Relaxed structures from a DFT study of Mn in place of Zn at the 180° domain wall on (21-30) in wurtzite ZnO

They can include metastable forms and reference structures, such as a clean host or a free molecule. Learned potentials proposed many of the starting structures, and made any amorphous part.

The defect with the wall at one place (MnO108Zn107, net moment 5 μB), relaxed in r2SCAN+rVV10:
216
Lattice="10.3901 0 0 0 8.5351 0 -0.0003 3.0373 28.6637" pbc="T T T"
O 2.861 0.242 0.39
O 8.055 0.243 0.392
Zn 4.889 0.258 0.402
Zn 10.083 0.258 0.407
Zn 2.292 2.049 0.76
O 0.263 2.069 0.758
O 5.457 2.069 0.756
Zn 7.485 2.051 0.761
O 2.857 5.737 1.462
Zn 4.883 5.743 1.478
O 8.052 5.737 1.463
Zn 10.077 5.744 1.48
O 0.282 7.567 1.802
Zn 2.256 7.558 1.785
O 5.477 7.567 1.799
Zn 7.45 7.559 1.786
O 2.877 2.685 2.506
Zn 4.848 2.688 2.5
O 8.072 2.685 2.506
Zn 10.044 2.688 2.501
Zn 2.252 4.513 2.849
Zn 7.447 4.513 2.849
O 0.28 4.512 2.861
O 5.475 4.512 2.86
O 2.873 8.174 3.554
Zn 4.843 8.179 3.561
O 8.068 8.174 3.554
Zn 10.038 8.18 3.562
O 0.276 1.47 3.914
Zn 2.247 1.463 3.913
O 5.471 1.47 3.914
Zn 7.442 1.464 3.913
O 2.873 5.122 4.613
Zn 4.843 5.125 4.619
O 8.068 5.122 4.613
Zn 10.038 5.125 4.62
O 0.276 6.953 4.961
Zn 2.249 6.952 4.958
O 5.471 6.954 4.961
Zn 7.443 6.952 4.958
O 2.874 2.073 5.672
Zn 4.846 2.075 5.676
O 8.069 2.074 5.673
Zn 10.041 2.075 5.676
O 0.276 3.905 6.02
Zn 2.246 3.902 6.014
O 5.471 3.905 6.021
Zn 7.441 3.902 6.014
O 2.874 7.558 6.72
Zn 4.845 7.564 6.721
O 8.069 7.558 6.72
Zn 10.04 7.564 6.72
Zn 2.246 0.848 7.073
Zn 7.441 0.848 7.073
O 0.276 0.853 7.079
O 5.471 0.853 7.08
O 2.878 4.515 7.773
Zn 4.849 4.514 7.785
O 8.072 4.515 7.774
Zn 10.044 4.514 7.784
O 0.28 6.342 8.125
Zn 2.251 6.339 8.133
O 5.474 6.342 8.128
Zn 7.446 6.34 8.132
O 2.88 1.459 8.835
Zn 4.854 1.468 8.849
O 8.074 1.46 8.835
Zn 10.048 1.468 8.847
O 0.261 3.289 9.169
Zn 2.286 3.283 9.155
O 5.454 3.29 9.172
Zn 7.48 3.284 9.155
O 2.86 6.958 9.877
Zn 4.889 6.977 9.873
O 8.054 6.96 9.876
Zn 10.082 6.978 9.869
O 0.264 8.784 10.241
Zn 2.292 8.768 10.232
O 5.457 8.785 10.244
Zn 7.486 8.77 10.232
Zn 0.298 3.909 11.03
O 2.327 3.894 11.021
Zn 5.494 3.909 11.033
O 7.522 3.895 11.021
Zn 2.898 5.702 11.386
O 4.926 5.721 11.383
Zn 8.092 5.703 11.386
O 10.12 5.721 11.376
Zn 0.304 9.396 12.107
O 2.33 9.388 12.094
Zn 5.5 9.396 12.11
O 7.525 9.389 12.094
Zn 2.932 2.675 12.416
O 4.906 2.684 12.431
Zn 8.126 2.676 12.416
O 10.1 2.684 12.425
Zn 0.341 6.342 13.116
O 2.312 6.338 13.132
Zn 5.534 6.341 13.127
O 7.505 6.338 13.131
Zn 2.937 8.165 13.482
O 4.908 8.164 13.493
Zn 8.13 8.165 13.481
O 10.102 8.162 13.487
Zn 0.343 3.295 14.187
O 2.314 3.29 14.185
Zn 5.54 3.296 14.192
O 7.51 3.291 14.186
Zn 2.94 5.116 14.539
O 4.911 5.122 14.54
Zn 8.137 5.117 14.538
O 10.107 5.123 14.525
Zn 0.346 8.771 15.245
O 2.316 8.772 15.248
O 7.51 8.773 15.246
Zn 5.54 8.776 15.252
Zn 2.939 2.068 15.589
O 4.911 2.071 15.593
Zn 8.134 2.069 15.59
O 10.107 2.063 15.582
Zn 0.344 5.732 16.281
O 2.317 5.726 16.3
Zn 5.538 5.733 16.296
O 7.508 5.734 16.293
Zn 2.939 7.556 16.657
O 4.91 7.559 16.657
Zn 8.138 7.558 16.654
O 10.111 7.558 16.657
Zn 0.344 2.675 17.339
O 2.318 2.68 17.353
Zn 5.538 2.674 17.356
O 7.508 2.672 17.353
Zn 2.959 4.505 17.699
O 4.93 4.508 17.706
Zn 8.12 4.505 17.697
O 10.088 4.495 17.653
Zn 0.343 8.182 18.414
O 2.316 8.166 18.419
Zn 5.539 8.171 18.414
O 7.509 8.17 18.411
Zn 2.936 9.999 18.767
O 4.908 9.997 18.768
Zn 8.139 9.997 18.766
O 10.112 10.012 18.765
Mn 0.341 5.118 19.472
O 2.375 5.117 19.47
Zn 5.541 5.117 19.471
O 7.521 5.116 19.471
Zn 2.959 6.955 19.827
O 4.93 6.951 19.828
Zn 8.119 6.958 19.829
O 10.087 7.004 19.838
Zn 0.341 10.589 20.539
O 2.316 10.603 20.531
Zn 5.538 10.596 20.53
O 7.508 10.593 20.528
Zn 2.959 3.891 20.886
O 4.93 3.895 20.884
Zn 8.119 3.889 20.889
O 10.087 3.863 20.926
Zn 0.344 7.562 21.601
O 2.317 7.554 21.585
Zn 5.537 7.557 21.595
O 7.507 7.555 21.596
Zn 2.938 9.384 21.942
O 4.91 9.386 21.944
Zn 8.137 9.384 21.943
O 10.108 9.385 21.958
O 2.317 4.503 22.639
Zn 5.537 4.508 22.648
O 7.507 4.508 22.648
Zn 0.343 4.499 22.661
Zn 2.938 6.333 22.995
O 4.91 6.335 22.998
Zn 8.138 6.334 22.998
O 10.111 6.332 23
Zn 0.341 9.996 23.716
O 2.315 9.991 23.704
Zn 5.536 9.994 23.706
O 7.509 9.993 23.704
Zn 2.942 3.285 24.048
Zn 8.137 3.286 24.049
O 4.911 3.289 24.052
O 10.107 3.287 24.07
Zn 0.343 6.947 24.76
O 2.314 6.941 24.755
Zn 5.539 6.947 24.756
O 7.51 6.942 24.757
Zn 2.943 8.767 25.106
O 4.913 8.773 25.112
Zn 8.137 8.768 25.106
O 10.107 8.771 25.117
Zn 0.34 3.899 25.829
O 2.312 3.9 25.806
Zn 5.533 3.898 25.817
O 7.505 3.899 25.808
Zn 2.938 5.724 26.169
O 4.909 5.726 26.163
Zn 8.132 5.723 26.17
O 10.103 5.727 26.167
Zn 0.334 9.388 26.884
O 2.308 9.379 26.867
Zn 5.53 9.388 26.881
O 7.503 9.38 26.868
Zn 2.903 11.202 27.189
O 4.928 11.21 27.204
Zn 8.098 11.204 27.19
O 10.123 11.208 27.211
O 2.328 6.342 27.913
O 7.522 6.343 27.914
Zn 0.299 6.362 27.912
Zn 5.494 6.361 27.909
Zn 2.897 8.154 28.264
O 4.925 8.169 28.275
Zn 8.091 8.154 28.265
O 10.12 8.169 28.279

The defect with the wall at one place (MnO108Zn107, net moment 5 μB), relaxed in r2SCAN+rVV10:
216
Lattice="10.3901 0 0 0 8.5351 0 -0.0003 3.0373 28.6637" pbc="T T T"
O 2.863 0.242 0.388
O 8.058 0.241 0.388
Zn 4.892 0.257 0.4
Zn 10.087 0.256 0.397
O 0.265 2.068 0.742
O 5.46 2.068 0.75
Zn 7.488 2.049 0.753
Zn 2.294 2.051 0.752
O 2.861 5.737 1.46
Zn 4.886 5.743 1.477
O 8.055 5.735 1.461
Zn 10.082 5.743 1.474
O 0.286 7.566 1.792
Zn 2.259 7.558 1.783
O 5.48 7.567 1.797
Zn 7.454 7.557 1.783
O 2.88 2.686 2.497
Zn 4.851 2.688 2.493
O 8.073 2.686 2.499
Zn 10.044 2.689 2.482
Zn 2.256 4.512 2.847
Zn 7.449 4.513 2.849
O 0.283 4.509 2.854
O 5.477 4.511 2.86
O 2.876 8.174 3.552
Zn 4.846 8.178 3.559
O 8.071 8.172 3.552
Zn 10.042 8.178 3.554
O 0.278 1.471 3.891
Zn 2.249 1.465 3.904
O 5.475 1.469 3.906
Zn 7.446 1.464 3.906
O 2.876 5.12 4.612
Zn 4.846 5.123 4.619
O 8.07 5.12 4.615
Zn 10.04 5.118 4.612
O 0.278 6.945 4.948
Zn 2.251 6.951 4.956
O 5.474 6.953 4.96
Zn 7.447 6.951 4.956
Zn 10.042 2.08 5.647
O 2.878 2.081 5.66
Zn 4.848 2.08 5.663
O 8.068 2.074 5.667
O 0.275 3.905 6.024
Zn 2.248 3.905 6.021
O 5.476 3.906 6.024
Zn 7.447 3.904 6.024
O 2.878 7.553 6.72
Zn 4.848 7.556 6.722
O 8.068 7.563 6.72
Zn 10.041 7.557 6.706
O 0.299 0.842 7.019
Zn 2.267 0.852 7.063
O 5.456 0.855 7.073
Zn 7.426 0.853 7.067
O 2.876 4.517 7.777
Zn 4.847 4.518 7.781
O 8.069 4.514 7.786
Zn 10.042 4.53 7.78
Zn 2.247 6.344 8.133
O 5.477 6.344 8.135
Zn 7.449 6.347 8.134
O 0.274 6.36 8.132
O 2.865 1.463 8.837
Zn 4.844 1.465 8.839
O 8.012 1.464 8.837
Mn 10.046 1.465 8.836
Zn 2.266 3.305 9.196
O 5.456 3.298 9.195
Zn 7.427 3.303 9.194
O 0.298 3.352 9.205
O 2.877 6.941 9.895
Zn 4.848 6.944 9.897
Zn 10.044 6.937 9.906
O 8.069 6.951 9.898
O 0.298 8.746 10.292
Zn 2.265 8.771 10.255
O 5.456 8.778 10.251
Zn 7.427 8.774 10.253
O 2.878 3.903 10.963
Zn 4.848 3.905 10.962
O 8.068 3.902 10.952
Zn 10.041 3.91 10.967
O 0.277 5.733 11.324
Zn 2.248 5.731 11.31
O 5.475 5.733 11.311
Zn 7.447 5.732 11.309
O 2.877 9.39 12.015
Zn 4.848 9.391 12.015
O 8.069 9.386 12.006
Zn 10.042 9.382 12.028
O 0.274 2.68 12.367
Zn 2.247 2.682 12.365
O 5.475 2.683 12.365
Zn 7.447 2.681 12.362
O 2.876 6.34 13.071
Zn 4.849 6.342 13.073
O 8.07 6.339 13.071
Zn 10.044 6.344 13.082
O 0.278 8.17 13.436
Zn 2.247 8.169 13.416
O 5.473 8.171 13.419
Zn 7.443 8.168 13.414
O 2.875 3.29 14.124
Zn 4.846 3.295 14.123
O 8.071 3.288 14.122
Zn 10.042 3.294 14.126
O 0.278 5.119 14.484
Zn 2.248 5.116 14.473
O 5.472 5.12 14.479
Zn 7.442 5.114 14.473
O 2.88 8.782 15.175
Zn 4.852 8.781 15.184
O 8.073 8.782 15.173
Zn 10.045 8.782 15.195
O 0.281 2.074 15.534
Zn 2.253 2.071 15.537
O 5.476 2.073 15.53
Zn 7.447 2.071 15.536
O 2.881 5.728 16.235
Zn 4.855 5.736 16.248
O 8.076 5.726 16.234
Zn 10.05 5.735 16.251
O 0.261 7.556 16.578
Zn 2.287 7.551 16.557
O 5.456 7.557 16.571
Zn 7.481 7.55 16.555
O 2.862 2.691 17.281
Zn 4.89 2.709 17.276
O 8.056 2.69 17.28
Zn 10.085 2.71 17.279
O 0.265 4.517 17.645
Zn 2.293 4.502 17.632
O 5.46 4.517 17.642
Zn 7.488 4.501 17.631
Zn 0.302 8.178 18.437
O 2.33 8.163 18.423
Zn 5.495 8.178 18.433
O 7.524 8.162 18.421
Zn 2.899 9.971 18.791
O 4.928 9.989 18.786
Zn 8.093 9.969 18.791
O 10.121 9.989 18.788
Zn 0.307 5.129 19.511
O 2.333 5.122 19.493
Zn 5.501 5.128 19.509
O 7.527 5.121 19.492
Zn 2.934 6.943 19.817
Zn 8.128 6.943 19.816
O 4.908 6.952 19.83
O 10.102 6.952 19.832
Zn 0.341 10.608 20.532
O 2.312 10.605 20.537
Zn 5.536 10.607 20.531
O 7.508 10.605 20.536
Zn 2.938 3.898 20.879
O 4.91 3.897 20.89
Zn 8.133 3.898 20.879
O 10.105 3.897 20.891
Zn 0.346 7.564 21.592
O 2.317 7.559 21.585
Zn 5.542 7.564 21.591
O 7.511 7.559 21.584
Zn 2.943 9.384 21.943
O 4.914 9.389 21.944
Zn 8.137 9.383 21.943
O 10.109 9.389 21.945
Zn 0.346 4.51 22.65
O 2.317 4.507 22.644
Zn 5.541 4.509 22.65
O 7.511 4.507 22.643
Zn 2.942 6.336 22.988
O 4.914 6.338 22.992
Zn 8.136 6.336 22.988
O 10.109 6.338 22.991
Zn 0.344 9.995 23.706
O 2.316 9.993 23.703
Zn 5.539 9.995 23.706
O 7.511 9.993 23.703
Zn 2.944 3.287 24.045
Zn 8.139 3.287 24.045
O 4.914 3.29 24.051
O 10.109 3.29 24.051
Zn 0.345 6.949 24.75
O 2.316 6.942 24.75
Zn 5.54 6.948 24.751
O 7.511 6.942 24.75
Zn 2.944 8.768 25.104
O 4.914 8.773 25.11
Zn 8.139 8.767 25.104
O 10.109 8.773 25.11
Zn 0.341 3.899 25.815
O 2.313 3.9 25.804
Zn 5.536 3.898 25.815
O 7.507 3.899 25.804
Zn 2.94 5.724 26.163
O 4.911 5.726 26.158
Zn 8.134 5.724 26.163
O 10.105 5.726 26.156
Zn 0.337 9.388 26.878
O 2.311 9.379 26.865
Zn 5.532 9.388 26.879
O 7.505 9.379 26.865
Zn 2.905 11.203 27.186
O 4.931 11.21 27.202
Zn 8.099 11.203 27.185
O 10.125 11.209 27.2
O 2.331 6.344 27.907
O 7.525 6.343 27.908
Zn 0.303 6.363 27.899
Zn 5.496 6.362 27.903
Zn 2.9 8.155 28.262
O 4.928 8.169 28.274
Zn 8.093 8.153 28.262
O 10.122 8.169 28.272

The defect with the wall at one place (MnO108Zn107, net moment 5 μB), relaxed in r2SCAN+rVV10:
216
Lattice="10.3901 0 0 0 8.5351 0 -0.0003 3.0373 28.6637" pbc="T T T"
O 2.862 0.243 0.387
O 8.057 0.243 0.387
Zn 4.891 0.258 0.398
Zn 10.085 0.258 0.398
Zn 2.293 2.05 0.756
Zn 7.487 2.05 0.756
O 0.265 2.068 0.752
O 5.459 2.068 0.752
O 2.859 5.737 1.458
Zn 4.885 5.743 1.474
O 8.054 5.737 1.458
Zn 10.08 5.744 1.473
O 0.284 7.567 1.794
Zn 2.258 7.558 1.781
O 5.479 7.567 1.795
Zn 7.452 7.558 1.781
O 2.879 2.685 2.502
Zn 4.851 2.687 2.496
O 8.074 2.685 2.502
Zn 10.046 2.688 2.495
Zn 2.254 4.513 2.844
Zn 7.449 4.513 2.844
O 0.282 4.512 2.854
O 5.477 4.512 2.856
O 2.876 8.173 3.55
O 8.07 8.174 3.55
Zn 4.846 8.179 3.556
Zn 10.04 8.179 3.555
O 0.279 1.469 3.908
Zn 2.249 1.463 3.908
O 5.473 1.469 3.91
Zn 7.444 1.463 3.909
O 2.876 5.122 4.608
Zn 4.846 5.125 4.614
O 8.07 5.122 4.608
Zn 10.04 5.126 4.611
O 0.278 6.954 4.956
Zn 2.251 6.952 4.954
O 5.473 6.954 4.958
Zn 7.446 6.952 4.954
O 2.876 2.072 5.668
Zn 4.849 2.074 5.671
O 8.071 2.073 5.669
Zn 10.044 2.074 5.669
O 0.279 3.904 6.01
Zn 2.249 3.902 6.009
O 5.473 3.904 6.015
Zn 7.443 3.902 6.008
O 2.876 7.557 6.716
Zn 4.847 7.563 6.717
O 8.071 7.557 6.716
Zn 10.042 7.564 6.715
Zn 2.248 0.848 7.069
Zn 7.444 0.848 7.071
O 0.278 0.853 7.074
O 5.474 0.853 7.076
O 2.881 4.515 7.768
Zn 4.853 4.514 7.779
O 8.074 4.515 7.768
Zn 10.046 4.514 7.771
O 0.282 6.339 8.12
Zn 2.253 6.338 8.129
O 5.476 6.341 8.125
Zn 7.448 6.339 8.129
O 2.884 1.458 8.831
Zn 4.858 1.467 8.845
O 8.076 1.46 8.834
Zn 10.051 1.469 8.843
Zn 2.292 3.283 9.149
O 0.268 3.291 9.153
O 5.456 3.29 9.167
Zn 7.482 3.284 9.151
O 2.86 6.954 9.876
Zn 4.888 6.974 9.871
O 8.057 6.958 9.874
Zn 10.085 6.973 9.864
O 0.271 8.778 10.228
Zn 2.298 8.767 10.226
O 5.458 8.782 10.241
Zn 7.487 8.768 10.229
Zn 0.296 3.916 11.009
O 2.328 3.893 11.018
Zn 5.494 3.914 11.027
O 7.52 3.902 11.015
Zn 2.894 5.703 11.389
O 4.922 5.723 11.385
Zn 8.094 5.707 11.388
O 10.125 5.726 11.383
Zn 0.303 9.39 12.091
O 2.332 9.39 12.089
Zn 5.498 9.389 12.108
O 7.521 9.382 12.093
Zn 2.949 2.673 12.406
O 4.922 2.684 12.426
Zn 8.11 2.674 12.406
O 10.079 2.672 12.371
O 2.311 6.338 13.137
Zn 5.534 6.345 13.126
O 7.504 6.343 13.13
Zn 0.339 6.356 13.126
Zn 2.93 8.17 13.484
O 4.902 8.166 13.496
Zn 8.133 8.168 13.486
O 10.106 8.181 13.493
Mn 0.341 3.294 14.193
O 2.373 3.289 14.186
Zn 5.541 3.294 14.194
O 7.519 3.289 14.189
Zn 2.958 5.126 14.546
O 4.928 5.126 14.546
Zn 8.118 5.128 14.549
O 10.086 5.179 14.555
Zn 0.342 8.762 15.266
O 2.314 8.774 15.253
Zn 5.538 8.769 15.256
O 7.507 8.764 15.252
O 10.085 2.037 15.644
Zn 2.956 2.064 15.603
O 4.928 2.068 15.602
Zn 8.117 2.062 15.607
Zn 0.343 5.733 16.319
O 2.316 5.726 16.303
Zn 5.536 5.729 16.313
O 7.506 5.727 16.314
Zn 2.937 7.556 16.663
O 4.908 7.556 16.664
Zn 8.136 7.555 16.665
O 10.107 7.555 16.678
Zn 0.342 2.671 17.381
O 2.316 2.674 17.36
Zn 5.536 2.679 17.369
O 7.506 2.678 17.369
Zn 2.937 4.505 17.713
O 4.908 4.507 17.716
Zn 8.136 4.506 17.716
O 10.109 4.504 17.718
Zn 0.342 8.168 18.433
O 2.314 8.165 18.422
Zn 5.537 8.166 18.424
O 7.508 8.166 18.423
Zn 2.939 9.994 18.774
O 4.91 9.995 18.775
Zn 8.135 9.994 18.776
O 10.106 9.993 18.791
Zn 0.341 5.117 19.479
O 2.314 5.116 19.473
Zn 5.538 5.117 19.475
O 7.51 5.117 19.475
Zn 2.94 6.944 19.829
O 4.912 6.945 19.829
Zn 8.134 6.946 19.829
O 10.106 6.944 19.835
Zn 0.343 10.605 20.547
O 2.316 10.604 20.534
Zn 5.537 10.604 20.535
O 7.508 10.603 20.535
Zn 2.941 3.898 20.881
O 4.912 3.898 20.882
Zn 8.135 3.897 20.882
O 10.107 3.899 20.886
Zn 0.342 7.556 21.593
O 2.314 7.555 21.588
Zn 5.537 7.556 21.589
O 7.509 7.556 21.589
Zn 2.94 9.383 21.942
O 4.912 9.384 21.943
Zn 8.134 9.384 21.942
O 10.107 9.383 21.949
Zn 0.343 4.509 22.645
O 2.315 4.508 22.64
Zn 5.538 4.508 22.642
O 7.509 4.508 22.641
Zn 2.941 6.335 22.995
O 4.912 6.336 22.995
Zn 8.135 6.335 22.995
O 10.107 6.336 22.998
Zn 0.342 9.994 23.709
O 2.315 9.992 23.702
Zn 5.537 9.994 23.705
O 7.509 9.992 23.703
Zn 2.942 3.287 24.042
O 4.912 3.289 24.047
Zn 8.137 3.287 24.043
O 10.107 3.289 24.049
Zn 0.344 6.948 24.756
O 2.315 6.942 24.754
Zn 5.538 6.947 24.753
O 7.509 6.942 24.754
Zn 2.943 8.768 25.104
O 4.912 8.773 25.11
Zn 8.137 8.768 25.104
O 10.107 8.772 25.112
Zn 0.339 3.898 25.813
O 2.311 3.899 25.801
Zn 5.534 3.898 25.812
O 7.506 3.9 25.802
Zn 2.938 5.723 26.166
O 4.909 5.725 26.16
Zn 8.133 5.723 26.166
O 10.104 5.725 26.161
Zn 0.336 9.389 26.88
O 2.309 9.38 26.865
Zn 5.53 9.389 26.878
O 7.504 9.38 26.865
Zn 2.903 11.204 27.184
O 4.929 11.21 27.2
Zn 8.098 11.204 27.184
O 10.124 11.21 27.201
O 2.329 6.343 27.91
O 7.524 6.342 27.91
Zn 0.3 6.361 27.906
Zn 5.495 6.361 27.905
Zn 2.898 8.154 28.26
O 4.926 8.169 28.272
Zn 8.092 8.154 28.261
O 10.121 8.168 28.272

The defect with the wall at one place (MnO108Zn107, net moment 5 μB), relaxed in r2SCAN+rVV10:
216
Lattice="10.3901 0 0 0 8.5351 0 -0.0003 3.0373 28.6637" pbc="T T T"
O 2.862 0.242 0.388
O 8.056 0.243 0.388
Zn 4.89 0.258 0.399
Zn 10.085 0.258 0.399
O 0.264 2.069 0.75
O 5.458 2.069 0.75
Zn 2.292 2.05 0.754
Zn 7.487 2.05 0.754
O 2.859 5.737 1.46
Zn 4.884 5.743 1.475
O 8.053 5.737 1.459
Zn 10.079 5.743 1.475
O 0.283 7.567 1.795
Zn 2.257 7.558 1.782
O 5.478 7.567 1.796
Zn 7.452 7.558 1.782
O 2.878 2.687 2.499
Zn 4.849 2.689 2.493
O 8.073 2.687 2.499
Zn 10.045 2.689 2.493
Zn 2.254 4.514 2.848
Zn 7.448 4.514 2.847
O 0.282 4.512 2.856
O 5.476 4.513 2.858
O 2.875 8.172 3.551
Zn 4.845 8.178 3.558
O 8.07 8.173 3.55
Zn 10.04 8.178 3.557
O 0.278 1.469 3.903
Zn 2.248 1.463 3.904
O 5.473 1.469 3.904
Zn 7.443 1.464 3.903
O 2.875 5.122 4.612
Zn 4.845 5.126 4.617
O 8.069 5.123 4.611
Zn 10.04 5.127 4.614
O 0.278 6.955 4.959
Zn 2.251 6.952 4.958
O 5.472 6.955 4.961
Zn 7.445 6.953 4.957
O 2.875 2.075 5.662
Zn 4.847 2.076 5.664
O 8.07 2.076 5.661
Zn 10.041 2.075 5.662
O 0.278 3.903 6.012
Zn 2.249 3.902 6.017
O 5.472 3.904 6.018
Zn 7.443 3.903 6.014
O 2.875 7.559 6.722
Zn 4.848 7.562 6.724
O 8.07 7.56 6.72
Zn 10.043 7.562 6.723
O 0.277 0.856 7.066
Zn 2.247 0.853 7.064
O 5.473 0.857 7.069
Zn 7.443 0.854 7.064
O 2.875 4.509 7.776
Zn 4.845 4.516 7.775
O 8.07 4.511 7.773
Zn 10.04 4.515 7.767
O 0.277 6.339 8.127
Zn 2.247 6.335 8.124
O 5.472 6.342 8.131
Zn 7.442 6.337 8.123
O 2.88 1.466 8.823
Zn 4.851 1.465 8.833
O 8.075 1.468 8.823
Zn 10.048 1.464 8.832
O 0.283 3.293 9.17
Zn 2.254 3.29 9.19
O 5.474 3.293 9.18
Zn 7.445 3.291 9.182
O 2.879 6.941 9.889
O 8.076 6.949 9.884
Zn 4.853 6.956 9.899
Zn 10.05 6.951 9.895
O 0.268 8.77 10.211
Zn 2.292 8.768 10.205
O 5.455 8.778 10.223
Zn 7.482 8.773 10.207
O 2.868 3.906 10.934
Zn 4.898 3.931 10.926
O 8.042 3.918 10.928
Zn 10.07 3.934 10.905
O 0.263 5.735 11.296
Zn 2.293 5.715 11.287
O 5.454 5.742 11.298
Zn 7.483 5.73 11.284
Zn 0.299 9.391 12.07
O 2.331 9.381 12.072
Zn 5.496 9.391 12.087
O 7.522 9.378 12.075
Zn 2.923 2.647 12.44
O 4.95 2.675 12.436
Zn 8.078 2.657 12.434
O 10.104 2.66 12.389
O 7.524 6.346 13.146
O 2.331 6.338 13.15
Zn 0.304 6.361 13.159
Zn 5.5 6.352 13.164
Zn 2.927 8.163 13.473
O 4.901 8.174 13.487
Zn 8.131 8.166 13.474
O 10.105 8.186 13.485
Mn 0.338 3.29 14.192
O 2.372 3.285 14.193
Zn 5.539 3.292 14.189
O 7.518 3.289 14.194
Zn 2.953 5.125 14.541
Zn 8.115 5.13 14.544
O 4.924 5.121 14.553
O 10.083 5.174 14.563
O 2.316 8.775 15.246
O 7.508 8.767 15.244
Zn 0.344 8.766 15.26
Zn 5.539 8.774 15.251
Zn 2.959 2.059 15.611
O 4.929 2.07 15.606
Zn 8.119 2.059 15.613
O 10.086 2.035 15.651
Zn 0.346 5.733 16.325
O 2.317 5.723 16.305
Zn 5.538 5.729 16.32
O 7.507 5.726 16.316
Zn 2.937 7.555 16.655
O 4.909 7.558 16.658
Zn 8.135 7.556 16.657
O 10.107 7.556 16.672
Zn 0.343 2.67 17.385
O 2.316 2.674 17.363
Zn 5.537 2.68 17.372
O 7.507 2.679 17.372
Zn 2.937 4.505 17.715
O 4.909 4.507 17.72
Zn 8.137 4.506 17.718
O 10.11 4.503 17.721
Zn 0.342 8.168 18.429
O 2.315 8.164 18.417
Zn 5.537 8.166 18.419
O 7.508 8.165 18.418
Zn 2.939 9.991 18.776
O 4.911 9.993 18.776
Zn 8.135 9.992 18.777
O 10.106 9.991 18.793
Zn 0.342 5.117 19.481
O 2.314 5.116 19.475
Zn 5.538 5.118 19.478
O 7.51 5.117 19.477
Zn 2.94 6.945 19.826
O 4.912 6.947 19.827
Zn 8.134 6.947 19.826
O 10.106 6.945 19.832
Zn 0.344 10.604 20.548
O 2.316 10.603 20.535
Zn 5.537 10.603 20.535
O 7.508 10.603 20.536
Zn 2.941 3.897 20.881
O 4.912 3.897 20.883
Zn 8.135 3.897 20.882
O 10.107 3.898 20.887
Zn 0.342 7.556 21.591
O 2.315 7.555 21.586
Zn 5.538 7.557 21.587
O 7.509 7.556 21.587
Zn 2.941 9.383 21.942
O 4.912 9.384 21.943
Zn 8.135 9.383 21.943
O 10.107 9.383 21.95
Zn 0.343 4.509 22.645
O 2.315 4.507 22.64
Zn 5.538 4.508 22.642
O 7.509 4.508 22.641
Zn 2.941 6.335 22.993
O 4.912 6.336 22.994
Zn 8.135 6.335 22.993
O 10.107 6.336 22.997
Zn 0.342 9.994 23.71
O 2.315 9.992 23.703
Zn 5.536 9.994 23.705
O 7.509 9.992 23.703
Zn 2.942 3.287 24.043
O 4.912 3.289 24.048
Zn 8.137 3.287 24.043
O 10.107 3.289 24.05
Zn 0.343 6.948 24.754
O 2.314 6.942 24.752
Zn 5.538 6.948 24.752
O 7.509 6.942 24.753
Zn 2.943 8.768 25.105
O 4.912 8.773 25.11
Zn 8.137 8.768 25.105
O 10.107 8.772 25.113
Zn 0.339 3.898 25.814
O 2.311 3.899 25.802
Zn 5.534 3.898 25.812
O 7.505 3.899 25.802
Zn 2.937 5.723 26.165
O 4.909 5.726 26.158
Zn 8.132 5.723 26.164
O 10.103 5.725 26.16
Zn 0.335 9.389 26.881
O 2.309 9.38 26.866
Zn 5.53 9.389 26.879
O 7.503 9.38 26.866
Zn 2.903 11.204 27.185
O 4.929 11.21 27.201
Zn 8.098 11.204 27.185
O 10.124 11.21 27.201
O 2.329 6.343 27.908
O 7.523 6.343 27.908
Zn 0.3 6.362 27.904
Zn 5.495 6.362 27.903
Zn 2.897 8.154 28.262
O 4.926 8.169 28.273
Zn 8.092 8.154 28.261
O 10.12 8.169 28.273
